Simulation summary

Calculations on the jump of one solute W atom into a neighboring Ta vacancy in Ta (Im-3m) (2.86 Å jump with fractional vector 0.5, 0.5, 0.5) with r2SCAN + a wind-force scattering model (remark: this method missed its lab check; its sign is often wrong in transition metals) yield an electromigration wind-force coefficient K, Z*_wind × ρ, with j parallel to the jump vector (negative = force in the direction of electron flow) of 114 micro-ohm cm.
Calculations on the band of the C-H stretch of CH3 bonded to N (the higher in wavenumber of 2 such; 2 modes per cell) at the reacting site after the step N-H* + SiMe2(NMe2)2 → N-SiMe2(NMe2)* + HNMe2 on β-Si3N4(0001) with 6.0 NH2 and 6.0 NH per nm² (1.5 nm² cell) with PBEsol (remark: not checked against measurements; the product may have lower forms) yield an infrared intensity I⊥ (per cell, field perpendicular to the surface plane) of 6.1 km/mol.
Calculations on a homonuclear pair of neutral technetium atoms in isolation (most stable electronic state found within the spin-unrestricted approach) with scalar-relativistic r2SCAN yield a ⟨S^2⟩ at 1.3 Å separation of 2.01, a ⟨S^2⟩ at 1.4 Å separation of 2.01, a ⟨S^2⟩ at 1.5 Å separation of 2.13, a ⟨S^2⟩ at 1.6 Å separation of 2.01, a ⟨S^2⟩ at 1.8 Å separation of 2.01 and a ⟨S^2⟩ at 2 Å separation of 1.28.
Calculations on the reaction O-H* + HfCl4 → O-HfCl3* + HCl at a full inhibitor layer of 3-hexyne (bound by hexyne + H* → C6H11*; 2.8 per nm²), less one molecule per cell, on Cu native-oxide surrogate, Cu2O(100) with 5.6 bridging OH per square nanometer (lateral cell area 1.43 nm², under 10 Pa of gas) with transition-state theory on optB88-vdW//r2SCAN+rVV10 (remark: not checked against measurements; an unconfirmed saddle; other bonds change too; with estimated vibrations) yield an activation energy of the reaction from the adsorbed state, from the local Arrhenius slope at 250 °C of 0.16 eV, a log10 of the first-order rate constant for reaction of the adsorbed species, in s⁻¹, at 250 °C of 11.6, a log10 of the reverse rate constant in s⁻¹ at 250 °C of 11.9 and a log10 of the reaction probability at 250 °C of 0.0.
With scalar-relativistic ωB97M-V, we obtain for a single gas-phase pair of neutral Ca and Pt atoms (lowest-energy state found, with respect to the isolated atoms) (remark: not checked against measurements; lacks spin-orbit coupling, which matters here) a pair interaction energy at an interatomic distance of 1 Å of 144.9 eV, a pair interaction energy at an interatomic distance of 1.1 Å of 90.18 eV, a pair interaction energy at an interatomic distance of 1.2 Å of 56.04 eV, a pair interaction energy at an interatomic distance of 1.3 Å of 34.29 eV, a pair interaction energy at an interatomic distance of 1.4 Å of 20.41 eV and a pair interaction energy at an interatomic distance of 1.5 Å of 11.59 eV.
Calculations on α-PbO2-phase TiO2 with 2 Sc on the Ti sublattice and 2 Cl on the O sublattice per 8-f.u. supercell (lowest-energy arrangement identified, zero stress, space group P-1) with r2SCAN+rVV10 (remark: not checked against measurements; the α-PbO2-type cell is partly reconstructed; the α-PbO2-type cell's phonons weren't tested) yield a smallest lattice constant of 4.915 angstrom, an intermediate unit-cell length of 4.982 angstrom, a longest unit-cell edge of 5.876 angstrom, a formula-unit volume of 35.33 Å3 and a max. displacement from ideal site of 0.73 angstrom.
With PBEsol on HSE06 geometries, we obtain for a pair made of Mg replacing Si and C replacing Si in alpha-quartz SiO2 (P3221, no. 154) (charge -1, spin 1/2, about C1 symmetry, nucleus: Si with 4 O at 1.56 to 1.65 Å, 4.66 Å from the atom with the most spin) a spin-up minus spin-down electron count in the atom's Voronoi cell of 0.002 electrons.
Calculations on the gas-phase dissociation Ru(allyl)I(CO)2 → Ru(allyl)I(CO) + CO with ωB97M-V//ωB97X-D3(BJ) (remark: not checked against measurements) yield an energy required to break the bond at T = 0 K of 1.25 eV.
With HSE06, we obtain for In on Si's site next to interstitial F in diamond cubic Si (Fd-3m) (in its lowest form at each charge) a V_rel (q = 0) of 23.6 Å3, a biaxial strain coefficient of the defect formation energy ((001) plane, tensile positive), lowest value over all orientations, charge state 0 of -186 meV/%, a (dE_f/dε_∥)_max over orientations, (001) biaxial strain, tension positive, q = 0 of -173 meV/%, a lowest slope of formation energy vs. tensile strain among defect orientations, uniaxial stress along [110], charge 0 of -122 meV/% and a maximum ∂E_form/∂ε over orientations, uniaxial tension along [110] with lateral relaxation, charge state 0 of -52 meV/%.
Calculations on NbI3(a) → NbI2(a) + I(a) on the Si-terminated (10-12) face of NbSi2 with optB88-vdW//rev-vdW-DF2 (remark: the same calculation in rev-vdW-DF2 missed its lab check; the surface itself rearranges) yield an activation energy (Ea) relative to the adsorbed reactant state of 0.25 eV.
Calculations on the reaction Ga(CH3)2* + F* → Ga vacancy + GaF(CH3)2(g) at a top Ga atom (originally bonded to 3 F and 2 O) on fluorinated β-Ga2O3 (010) surface with an F coverage of 11.6 nm⁻² (simulation cell with a 1.37 nm² cross-section parallel to the surface) with rev-vdW-DF2//r2SCAN+rVV10 (remark: not checked against measurements; a state may be metastable; the surface is metastable, as it has a lower form) yield an E_des of the etch product of 2.83 eV.
Calculations on SF6 adsorbed on bare MgO(100) (coverage 0.71 per nm², intact) with r2SCAN+rVV10 yield a deformation energy of the substrate of 0.00 eV, an E(adsorbate in adsorbed geometry) − E(relaxed free adsorbate) of 0.00 eV, an interaction energy of the strained adsorbate and surface in the distortion/interaction analysis of -0.28 eV and a nonlocal dispersion contribution to the adsorption energy of -0.19 eV.